| Compound | Space group | System | Functional | Remark | Result |
|---|---|---|---|---|---|
| α-Al2O3 | R-3c | Fe on Al's site, neutral, 5 unpaired electrons | r²SCAN | - | on-site force constant of Fe along the softest direction 17.7 eV/Å²; intermediate principal value of the onsite force-constant tensor Φii of the iron atom 22.8 eV/Å²; largest eigenvalue of the on-site force-constant matrix of Fe 22.8 eV/Å² |
| 2H-aluminium nitride | - | iron interstitial, neutral, 2 unpaired electrons | r²SCAN | - | on-site force constant of Fe along the softest direction 11.3 eV/Å²; intermediate principal value of the onsite force-constant tensor Φii of the iron atom 22.7 eV/Å²; largest eigenvalue of the on-site force-constant matrix of Fe 22.7 eV/Å² |
| rutile tin(IV) oxide | P4₂/mnm | iron interstitial, charge +3, 5 unpaired electrons | GGA-PBEsol | rough, as an atom is too loosely held to be harmonic | on-site force constant of Fe along the softest direction 4.9 eV/Å²; intermediate principal value of the onsite force-constant tensor Φii of the iron atom 11.5 eV/Å²; largest eigenvalue of the on-site force-constant matrix of Fe 30.2 eV/Å² |
| zinc blende aluminium arsenide | F-43m | iron interstitial, neutral, 2 unpaired electrons | r²SCAN | - | isotropic on-site force constant of Fe 4.1 eV/Å² |
| C | Fd-3m | interstitial Fe, charge -2 | HSE06 | from a small supercell, whose images affect the defect strongly | on-site force constant of Fe along the softest direction 40.8 eV/Å²; intermediate principal value of the onsite force-constant tensor Φii of the iron atom 59.2 eV/Å²; largest eigenvalue of the on-site force-constant matrix of Fe 85.1 eV/Å² |
| corundum-type gallium sesquioxide | - | iron interstitial, charge +2, 4 unpaired electrons | GGA-PBEsol | - | on-site force constant of Fe along the softest direction 14.0 eV/Å²; intermediate principal value of the onsite force-constant tensor Φii of the iron atom 14.0 eV/Å²; largest eigenvalue of the on-site force-constant matrix of Fe 16.6 eV/Å² |
| 3C-carborundum | F-43m | iron incorporated on the carbon sublattice, charge +2, 2 unpaired electrons, Fe relaxed off the site, like an interstitial beside a vacancy | r²SCAN | - | on-site force constant of Fe along the softest direction 6.8 eV/Å²; intermediate principal value of the onsite force-constant tensor Φii of the iron atom 20.8 eV/Å²; largest eigenvalue of the on-site force-constant matrix of Fe 20.8 eV/Å² |
| diamond cubic elemental silicon | - | iron interstitial, neutral, 2 unpaired electrons | GGA-PBEsol | from a small supercell, whose images affect the defect strongly | isotropic on-site force constant of Fe 5.1 eV/Å² |
| IGZO | R3m | iron incorporated on the zinc sublattice, ordered model, charge +2, 4 unpaired electrons | HSE06 | its small supercell probably lowers the symmetry | on-site force constant of Fe along the softest direction 21.8 eV/Å²; intermediate principal value of the onsite force-constant tensor Φii of the iron atom 22.1 eV/Å²; largest eigenvalue of the on-site force-constant matrix of Fe 27.8 eV/Å² |
| β-trisilicon tetranitride | P6₃/m | iron incorporated on the silicon sublattice, charge -2, 4 unpaired electrons | GGA-PBEsol | its small supercell probably lowers the symmetry; sensitive to a small gap between the defect's levels | on-site force constant of Fe along the softest direction 10.2 eV/Å²; intermediate principal value of the onsite force-constant tensor Φii of the iron atom 15.7 eV/Å²; largest eigenvalue of the on-site force-constant matrix of Fe 19.9 eV/Å² |
| zinc blende Ge₀.₅Si₀.₅ | - | iron incorporated on the germanium sublattice, ordered model, charge -1, 1 unpaired electron | GGA-PBEsol | rough, as its electronic state depends on the k-points | on-site force constant of Fe along the softest direction 14.9 eV/Å²; intermediate principal value of the onsite force-constant tensor Φii of the iron atom 14.9 eV/Å²; largest eigenvalue of the on-site force-constant matrix of Fe 17.9 eV/Å² |